First-principles data

monoclinic PuSc3Y2S6 (No. 12) / r²SCAN / cell volume per atom: 19.6 A^3/atom
trigonal ZnCu6Sc2 (No. 164) / r²SCAN / DOS at E_F: 0.49 per eV per atom
rhombohedral KRbCl2 (No. 166) / r2SCAN + SOC / SOC-induced split-off energy of the valence band: 0.13 eV / SOC-induced valence-band spin splitting: 0.00 meV / valence-band linear Rashba/Dresselhaus spin-splitting coefficient: 0.00 eV Å / SOC-induced conduction-band spin splitting: 0.00 meV / spin-splitting parameter α of the conduction band: 0.00 eV Å
tetragonal TaCu2LaBa2O8 (No. 123) / r²SCAN / Cu 3d electron count per atom (filled states): 9.3 / barycentre of the filled part of the Cu 3d band referenced to the valence band edge E_v: -2.39 eV / Ta 5d electron count per atom (filled states): 2.4 / barycentre of the filled part of the Ta 5d band referenced to the valence band edge E_v: -4.64 eV / O 2p electron count per atom (filled states): 5.1 / barycentre of the filled part of the O 2p band referenced to the valence band edge E_v: -2.87 eV
cubic RuCoSc2 (No. 225) / r²SCAN / real permittivity ε′ at 633 nm: 0.11 / imaginary part of the relative permittivity at 633 nm: 18
Chevrel-phase Mo6LuSe8 / r²SCAN / Lu 5d electron count per atom (filled states): 1.8 / Lu 4f electron count per atom (filled states): 14 / lutetium 4f band centre (filled states only, Fermi level at zero): -6.22 eV / Mo 4d electron count per atom (filled states): 5.2 / molybdenum 4d band centre (filled states only, Fermi level at zero): -2.47 eV / Se 4p electron count per atom (filled states): 4.4
cubic IrNaK2O6 (No. 225) / r²SCAN / shortest Ir–O bond length: 1.84 angstrom / shortest Na–O bond length: 2.30 angstrom / shortest K–O bond length: 2.94 angstrom
monoclinic ZnMn3N (No. 11) / r²SCAN / net magnetic moment μ: 0.00 μB/atom